crystal	theory	remark	ΔE$_{sub}$ of Pt relative to the most stable Pt state there [eV]	energy of the Pt_Cu–V_Cu pair relative to the most stable Pt state there [eV]
platinum volume diffusion in crystalline fcc copper	PBEsol	the same calculation in r2SCAN missed its lab check	0.00	1.22